DFT results

1. SrRh2As2 (space group I4/mmm), (101) surface, 11.4 Å film: r²SCAN+SOC density of states within about 0.2 eV of the Fermi level 0.402 states/eV per atom
2. BaInGe (112̄0) surface (space group P3m1), 6.8 Å thick layer: DFT-PBEsol density of states within about 0.2 eV of the Fermi level 0.418 states/eV per atom
3. Hf2CoN2 (space group I4/mmm): DFT-PBEsol density of states within about 0.2 eV of the Fermi level 0.355 states/eV per atom, shear modulus (Hill average) 159.2 GPa, Young's modulus (Hill average) 398.4 GPa, elastic constant C11 483.1 GPa, elastic constant C12 188.7 GPa, elastic constant C13 126.7 GPa
4. Pu₂Pd₂In (100) surface (space group P4/mbm), 11.1 Å thick layer: DFT (LDA) (remark: not the ground state) density of states within about 0.2 eV of the Fermi level 3.954 states/eV per atom, spin polarisation near the Fermi level 83.21 %, largest spin moment on one atom 5.392 μB
5. Ag2Cu3Al8 (space group Cmmm), (110) surface, 20.5 Å film: HSEsol density of states within about 0.2 eV of the Fermi level 0.229 states/eV per atom
6. Sr3Rh4Zn2, (001) film, about 8 Å thick (on the ordered crystal's own axes), with Pt for the outermost Rh: DFT-HSE06 (remark: doubtful) density of states within about 0.2 eV of the Fermi level 0.309 states/eV per atom
7. Pd₃Au₄ (space group Immm): DFT-r2SCAN density of states within about 0.2 eV of the Fermi level 0.439 states/eV per atom
8. CaYAuSn (110) surface (space group F4̄3m), 10.3 Å thick layer: DFT (LDA) (remark: doubtful) density of states within about 0.2 eV of the Fermi level 0.303 states/eV per atom
9. Ca₂NiCuSn₄ (010) surface (space group Amm2), 10.9 Å thick layer: DFT-PBEsol density of states within about 0.2 eV of the Fermi level 0.477 states/eV per atom
10. VPdAu (space group I4mm), (110) surface, 9.7 Å film: DFT-PBEsol density of states within about 0.2 eV of the Fermi level 0.990 states/eV per atom
11. Ir₄Al (110) surface (space group I4/m), 8.5 Å thick layer: DFT-HSE06 density of states within about 0.2 eV of the Fermi level 0.354 states/eV per atom
12. SrFeRhAs₂ (space group I4̄m2): DFT-HSE06 density of states within about 0.2 eV of the Fermi level 0.298 states/eV per atom
13. L12 TaIr3 (space group Pm-3m), (311) surface, 7.0 Å film: MS-PBEl density of states within about 0.2 eV of the Fermi level 0.929 states/eV per atom
14. Ag₄Zn₃ (space group I4/mmm): DFT-r2SCAN (remark: doubtful: it relaxed to a cell whose proportions differ from the given one's by over 8%) density of states within about 0.2 eV of the Fermi level 0.230 states/eV per atom
15. NiAuSn₂ (100) surface (space group Pmmn), 5.8 Å thick layer: DFT-r2SCAN (remark: doubtful) density of states within about 0.2 eV of the Fermi level 0.571 states/eV per atom
16. Sc4Pd2CuIn (space group R-3m), (10-10) surface, 6.8 Å film: DFT-HSE06 density of states within about 0.2 eV of the Fermi level 0.524 states/eV per atom
17. K2Pd2CoS4 (space group Fmmm), (110) surface, 10.5 Å film: DFT (LDA) density of states within about 0.2 eV of the Fermi level 0.579 states/eV per atom, spin polarisation near the Fermi level -91.33 %, largest spin moment on one atom 1.388 μB
18. Bi₂SbTe (112̄0) surface (space group R3̄m), 13.8 Å thick layer: DFT-r2SCAN (remark: doubtful) density of states within about 0.2 eV of the Fermi level 0.275 states/eV per atom
19. HfCoSi2 (space group Cmcm), (100) surface, 9.3 Å film: WC density of states within about 0.2 eV of the Fermi level 0.548 states/eV per atom
20. UReB₄ (010) surface (space group Cmmm), 4.6 Å thick layer: DFT-r2SCAN density of states within about 0.2 eV of the Fermi level 0.664 states/eV per atom
21. MnNi₃Ga, (110) thin film, around 8 Å in thickness, indices relative to the ordered structure's axes, outermost Ni exchanged for Pd: HISS density of states within about 0.2 eV of the Fermi level 0.228 states/eV per atom, spin polarisation near the Fermi level 2.84 %, largest spin moment on one atom 4.215 μB
22. FeCo₄Al₅ (110) surface (space group P4/mmm), 4.0 Å thick layer: DFT-HSE06 density of states within about 0.2 eV of the Fermi level 0.248 states/eV per atom, spin polarisation near the Fermi level 2.29 %, largest spin moment on one atom 2.903 μB
23. SrCd₂, (110) thin film, thickness ≈ 11 Å, Ag substituted for the outermost Cd: DFT-r2SCAN density of states within about 0.2 eV of the Fermi level 0.656 states/eV per atom
24. TiWN₂ (112̄0) surface (space group P3m1), 6.1 Å thick layer: DFT-HSE06 density of states within about 0.2 eV of the Fermi level 0.285 states/eV per atom